First-principles data

- orthorhombic KCNS, (010) surface, 9.9 Å film: GGA-PBEsol ionization potential 5.97 eV
- PbSnGe2Se4 (Pm, No. 6): DFT-LDA ΔH_f -0.29 eV/atom
- NiAl2 (Immm), (001) surface, 4.0 Å film: r²SCAN E_vac − E_F 4.18 eV
- ordered InSe0.5S0.5 (P-3m1, No. 164), 2D sheet, 3 layers: HSE06@PBE (remark: doubtful) CBM depth below vacuum 4.44 eV
- LiCl (P6_3mc, No. 186), (10-10) surface, 10.2 Å film: DFT-LDA CBM depth below vacuum 2.19 eV
- Hf4CN3 (Pm-3m, No. 221), neutral vacant carbon site (Va_C), 32-atom cell, from the pure elements: MACE-MPA-0 (machine-learned potential) defect formation energy 2.22 eV
- ordered Hg0.5Zn0.5Te (R3m, No. 160), (11-20) surface, 11.1 Å film: PBEsol+D3 CBM depth below vacuum 4.18 eV
- Ta3HfO8 (I4/mmm, No. 139): GGA-PBE (remark: doubtful) DOS near E_F (about ±0.4 eV) 0.822 states/eV per atom
- ordered Cd0.5Zn0.5Te (R3m, No. 160), (11-20) surface, 8.9 Å film: PBE+D3 calculated VBM–CBM gap 1.64 eV
- ZrHfCN (R3m, No. 160), (11-20) surface, 8.1 Å film: MACE-MPA-0 (machine-learned potential) surface energy σ 2.87 J m-2
- ordered AlP0.5As0.5 (Pmc2_1, No. 26): GGA-PBEsol lattice parameter a 3.935 Å, unit-cell parameter b 6.813 Å, cell parameter along the c axis 6.460 Å, theoretical density 3.066 g/cm³, average distance from each atom to its closest neighbor 2.391 Å, Al–neighbour distance averaged over the 4 closest atoms 2.414 Å
- Si2CGe (Cm, No. 8): r²SCAN DOS near E_F (about ±0.4 eV) 0.096 states/eV per atom
- In6P5Sb (Pm, No. 6), lead-for-indium substitution (Pb_In) (site 6 of 6), 1 in 12: PBE+D3(BJ) (remark: doubtful: it includes the strain energy of another functional's geometry) substitution energy E_sub 1.31 eV
- RuTiO4 (Cmmm, No. 65), (100) surface, 9.7 Å film: GGA-PBEsol E_vac − E_F 5.80 eV
- VZrC2 (P4/mmm, No. 123), neutral vacant carbon site (Va_C) (next to 2 V and 4 Zr), under +1.5% of biaxial strain in the (001) plane, 32-atom cell, from the pure elements: GGA-PBEsol defect formation energy 0.37 eV
- SnHfS2Se2 (P2/m, No. 10), 2D sheet, 1 layer: PBE+D3(BJ) average distance from each atom to its closest neighbor 2.602 Å, out-of-plane distance between the outermost atoms 3.297 Å, lattice parameter a 3.661 Å, unit-cell parameter b 6.497 Å
- Si4GeC3 (Cm, No. 8), neutral silicon-on-germanium antisite (Si_Ge), 32-atom cell, from the pure elements: GGA-PBE (remark: doubtful) defect formation energy -0.39 eV
- fcc Au: r²SCAN lattice parameter a 4.146 Å, theoretical density 18.36 g/cm³, average distance from each atom to its closest neighbor 2.931 Å, minimum nearest-neighbour distance 2.931 Å; vs measured: a = 4.078 Å (fcc), density = 19.32 g/cm³ (ccp, 293 K)
- MgCaTe2 (P3m1, No. 156), (11-20) surface, 7.1 Å film: HSE calculated VBM–CBM gap 3.24 eV
- rock-salt ZrC, neutral vacant zirconium site (Va_Zr), 54-atom cell: GGA-PBEsol DOS near E_F (about ±0.4 eV) 0.232 states/eV per atom
- alpha-quartz SiO2, antimony-for-silicon substitution (Sb_Si), 11.1% Sb: GGA-PBEsol cell parameter along the c axis 5.389 Å, mean dopant-site bond length (CN = 4) 1.971 Å, per-atom volume change ΔV/V_0 6.601 %
- PdF4 (I4_1md, No. 109), cobalt-for-palladium substitution (Co_Pd), 1 in 6: GGA-PBEsol lattice parameter a 6.486 Å, cell parameter along the c axis 5.946 Å, mean dopant-site bond length (CN = 6) 1.818 Å, per-atom volume change ΔV/V_0 -2.457 %
- ordered In0.5Al0.5P (Pmc2_1, No. 26), neutral aluminum-on-indium antisite (Al_In), 32-atom cell, from the pure elements: r2SCAN+rVV10 defect formation energy -0.69 eV
- AlN (F-43m, No. 216), (110) surface, 9.3 Å film: PBEsol+D3(BJ) CBM depth below vacuum 3.10 eV; vs measured: AlN (P63mc): electron affinity = 1.9 eV